At the PBEsol (partly with r2SCAN force constants) + T-matrix and Boltzmann transport level, the point defect Sn(Si) in beta-Si3N4 (P63/m, no. 176) (isotropic average, with 1e20 neutral defects per cm³) (remark: the same calculation in r2SCAN missed its lab check; may not be converged in the phonon mesh; this method makes the pure crystal's conductivity far too high; a defect's relative effect may be much too large) shows a loss of lattice thermal conductivity (LTC) at 300 K of 64 %.
According to r2SCAN + T-matrix and Boltzmann transport, the point defect F(P) in zinc-blende InP (F-43m, no. 216) (charge state +2, off-center F, free-carrier scattering neglected, defect concentration 1×10²⁰ cm⁻³) (remark: this method missed its lab check on dopants that give free carriers; the defect's scattering is probably a little low; rough, as a distortion around the defect is nearly unstable) has a loss of lattice thermal conductivity (LTC) at 300 K of 79 % and a Δ(1/κ) at 300 K of 58 m K/kW.
At the PBEsol (partly with r2SCAN force constants) + T-matrix and Boltzmann transport level, the point defect Ta(B) in zinc-blende BP (charge state +2, off-center Ta, free-carrier scattering neglected, defect concentration 1×10²⁰ cm⁻³) (remark: the same calculation in r2SCAN missed its lab check on dopants that give free carriers; from a small supercell, whose images affect the defect strongly) shows a loss of lattice thermal conductivity (LTC) at 300 K of 80 % and a Δ(1/κ) at 300 K of 8.3 m K/kW.
According to HSE06 (partly with r2SCAN force constants) + T-matrix and Boltzmann transport, the point defect W(Al) in alpha-Al2O3 (+3 charge state, 1 × 10²⁰ defects per cm³, excluding scattering by free carriers, isotropic average) (remark: the same calculation in r2SCAN missed its lab check on dopants that give free carriers; the defect's scattering is probably a little low) has a loss of lattice thermal conductivity (LTC) at 300 K of 40 % and a Δ(1/κ) at 300 K of 17 m K/kW.
At the PBEsol (partly with r2SCAN force constants) + T-matrix and Boltzmann transport level, the point defect B(i) in zinc-blende AlAs (F-43m, no. 216) (+1 charge state, 1 × 10²⁰ defects per cm³, excluding phonon scattering by free carriers) (remark: the same calculation in r2SCAN missed its lab check on dopants that give free carriers; the defect's scattering is probably a little low; from a small supercell, whose images affect the defect strongly; rough, as a distortion around the defect is nearly unstable; rough, as it relaxed to another structure than r2SCAN's; that move may be an artifact of one k-point) shows a loss of lattice thermal conductivity (LTC) at 300 K of 62 % and a Δ(1/κ) at 300 K of 23 m K/kW.
At the HSE06 (partly with r2SCAN force constants) + T-matrix and Boltzmann transport level, Ag on Si's site in diamond cubic Si (Fd-3m) (charge +1, no free-carrier scattering, 1e20 defects/cm³) (remark: the same calculation in r2SCAN missed its lab check on dopants that give free carriers; may not be converged in the phonon mesh; rough, as its electronic state depends on the k-points; rough, as an atom is too loosely held to be harmonic; the force constants are rough) shows a loss of lattice thermal conductivity (LTC) at 300 K of 79 % and a Δ(1/κ) at 300 K of 21 m K/kW.
According to r2SCAN + T-matrix and Boltzmann transport, the point defect P(Zn) in rhombohedral Ga1 In1 O4 Zn1 (R3m, no. 160) (ordered structure, charge state +3, phonon-carrier scattering neglected, defect concentration 1×10²⁰ cm⁻³, directionally averaged) (remark: this method missed its lab check on dopants that give free carriers; the defect's scattering is probably a little low; the real, disordered material conducts heat much less well; probably a little high, from the phonon mesh) has a loss of lattice thermal conductivity (LTC) at 300 K of 33 % and a Δ(1/κ) at 300 K of 20 m K/kW.
According to r2SCAN + T-matrix and Boltzmann transport, Er on C's site in cubic diamond (C) (charge -1, no free-carrier scattering, 1e20 defects/cm³) (remark: this method missed its lab check on dopants that give free carriers) has a loss of lattice thermal conductivity (LTC) at 300 K of 85 % and a Δ(1/κ) at 300 K of 2.4 m K/kW.
According to HSE06 (partly with r2SCAN force constants) + T-matrix and Boltzmann transport, Ru on C's site in 4H-SiC (P63mc) (4H polytype, quasi-cubic (k) C site, neutral, 1e20 defects/cm³, averaged over directions) (remark: the same calculation in r2SCAN missed its lab check; from a small supercell, whose images affect the defect strongly; rough, as it relaxed to another structure than r2SCAN's; that move may be an artifact of one k-point) has a loss of lattice thermal conductivity (LTC) at 300 K of 70 % and a Δ(1/κ) at 300 K of 5.0 m K/kW.
At the PBEsol (partly with r2SCAN force constants) + T-matrix and Boltzmann transport level, interstitial Al in cubic BAs (F-43m) (charge +1, no free-carrier scattering, 1e20 defects/cm³) (remark: the same calculation in r2SCAN missed its lab check on dopants that give free carriers; rough, as its electronic state depends on the k-points; the force constants are rough) shows a loss of lattice thermal conductivity (LTC) at 300 K of 90 % and a Δ(1/κ) at 300 K of 7.1 m K/kW.
According to HSE06 (partly with r2SCAN force constants) + T-matrix and Boltzmann transport, the point defect Co(Mg) in B1 MgO (defect conc. 1E20/cm³, zero charge, 3 unpaired e⁻) (remark: the same calculation in r2SCAN missed its lab check; leaves out scattering by the defect's spin or reorientation) has a loss of lattice thermal conductivity (LTC) at 300 K of 16 % and a Δ(1/κ) at 300 K of 3.5 m K/kW.
At the r2SCAN + T-matrix and Boltzmann transport level, the point defect La(Ga) in alpha-GaN (isotropic average, with 1e20 neutral defects per cm³) (remark: this method missed its lab check) shows a loss of lattice thermal conductivity (LTC) at 300 K of 62 % and a Δ(1/κ) at 300 K of 6.8 m K/kW.
At the PBEsol (partly with r2SCAN force constants) + T-matrix and Boltzmann transport level, the point defect Y(Al) in wurtzite AlN (P63mc, no. 186) (isotropic average, with 1e20 neutral defects per cm³) (remark: the same calculation in r2SCAN missed its lab check) shows a loss of lattice thermal conductivity (LTC) at 300 K of 61 % and a Δ(1/κ) at 300 K of 4.9 m K/kW.
According to PBEsol (partly with r2SCAN force constants) + T-matrix and Boltzmann transport, the point defect P(Ga) in beta-Ga2O3 (C2/m, no. 12) (Ga_tet site, +2 charge state, n_def = 1×10²⁰ cm⁻³, scattering by free carriers not included, isotropic average) (remark: the same calculation in r2SCAN missed its lab check on dopants that give free carriers; the defect's scattering is probably a little low; probably a little high, from the phonon mesh) has a loss of lattice thermal conductivity (LTC) at 300 K of 15 % and a Δ(1/κ) at 300 K of 11 m K/kW.
At the PBEsol (partly with r2SCAN force constants) + T-matrix and Boltzmann transport level, the point defect In(Ge) in diamond-cubic Ge (Fd-3m, no. 227) (-1 charge state, 1 × 10²⁰ defects per cm³, excluding phonon scattering by free carriers) (remark: the same calculation in r2SCAN missed its lab check on dopants that give free carriers; the host's gap nearly or wholly closes in this functional) shows a loss of lattice thermal conductivity (LTC) at 300 K of 27 % and a Δ(1/κ) at 300 K of 7.3 m K/kW.
According to HSE06 (partly with r2SCAN force constants) + T-matrix and Boltzmann transport, the point defect Pb(Ge) in zinc-blende GeSi (ordered cell, neutral defect density 1e20 cm⁻³) (remark: the same calculation in r2SCAN missed its lab check; the real, disordered material conducts heat much less well) has a loss of lattice thermal conductivity (LTC) at 300 K of 67 % and a Δ(1/κ) at 300 K of 15 m K/kW.
According to r2SCAN + T-matrix and Boltzmann transport, the point defect Fe(i) in cubic GaAs (defect density 1e20 cm-3, +1 charge state, 3 unpaired spins, electron-phonon scattering not included) (remark: this method missed its lab check on dopants that give free carriers; the defect's scattering is probably a little low; leaves out scattering by the defect's spin or reorientation) has a loss of lattice thermal conductivity (LTC) at 300 K of 45 % and a Δ(1/κ) at 300 K of 19 m K/kW.
According to HSE06 (partly with r2SCAN force constants) + T-matrix and Boltzmann transport, the point defect C(O) in monoclinic HfO2 (3-fold O site, q = +4, relaxed to an off-site C_i–V_O-like geometry, no phonon–carrier scattering, defect density 1e20 cm⁻³, isotropic average) (remark: the same calculation in r2SCAN missed its lab check on dopants that give free carriers; the defect's scattering is probably a little low; the host's anharmonic force constants fit less well than usual) has a loss of lattice thermal conductivity (LTC) at 300 K of 31 % and a Δ(1/κ) at 300 K of 35 m K/kW.
According to r2SCAN + T-matrix and Boltzmann transport, a vacancy on P's site in zinc-blende AlP (F-43m) (charge +3, no free-carrier scattering, 1e20 defects/cm³) (remark: this method missed its lab check on dopants that give free carriers; the defect's scattering is probably a little low; a lower structure may have been missed; this charge state may not be the stable one) has a loss of lattice thermal conductivity (LTC) at 300 K of 66 % and a Δ(1/κ) at 300 K of 18 m K/kW.
At the r2SCAN + T-matrix and Boltzmann transport level, the point defect O(i) in zinc-blende GaP (-2 charge state, 1 × 10²⁰ defects per cm³, excluding phonon scattering by free carriers) (remark: this method missed its lab check on dopants that give free carriers; the defect's scattering is probably a little low) shows a loss of lattice thermal conductivity (LTC) at 300 K of 62 % and a Δ(1/κ) at 300 K of 16 m K/kW.
According to PBEsol (partly with r2SCAN force constants) + T-matrix and Boltzmann transport, the point defect Sn(In) in zinc-blende InAs (F-43m, no. 216) (+1 charge state, 1 × 10²⁰ defects per cm³, excluding phonon scattering by free carriers) (remark: the same calculation in r2SCAN missed its lab check on dopants that give free carriers; the defect's scattering is probably a little low; the host's gap nearly or wholly closes in this functional) has a loss of lattice thermal conductivity (LTC) at 300 K of 8.9 % and a Δ(1/κ) at 300 K of 4.7 m K/kW.
At the PBEsol (partly with r2SCAN force constants) + T-matrix and Boltzmann transport level, the point defect Cu(Al) in cubic Al1 Sb1 (F-43m, no. 216) (-2 charge state, 1 × 10²⁰ defects per cm³, excluding phonon scattering by free carriers) (remark: the same calculation in r2SCAN missed its lab check on dopants that give free carriers; the defect's scattering is probably a little low) shows a loss of lattice thermal conductivity (LTC) at 300 K of 31 % and a Δ(1/κ) at 300 K of 11 m K/kW.
According to PBEsol (partly with r2SCAN force constants) + T-matrix and Boltzmann transport, the point defect F(Sb) in zinc-blende GaSb (F-43m, no. 216) (1×10²⁰ cm⁻³ neutral defects, fluorine relaxed off-site into a vacancy–interstitial-like configuration) (remark: the same calculation in r2SCAN missed its lab check; from a small supercell, whose images affect the defect strongly; the host's gap nearly or wholly closes in this functional; sensitive to a small gap between the defect's levels) has a loss of lattice thermal conductivity (LTC) at 300 K of 66 % and a Δ(1/κ) at 300 K of 65 m K/kW.
At the HSE06 (partly with r2SCAN force constants) + T-matrix and Boltzmann transport level, the point defect W(B) in cubic BN (charge 0, 1 unpaired e⁻, defect conc. 1E20/cm³) (remark: the same calculation in r2SCAN missed its lab check; leaves out scattering by the defect's spin or reorientation; from a small supercell, whose images affect the defect strongly; the force constants are rough) shows a loss of lattice thermal conductivity (LTC) at 300 K of 70 % and a Δ(1/κ) at 300 K of 2.6 m K/kW.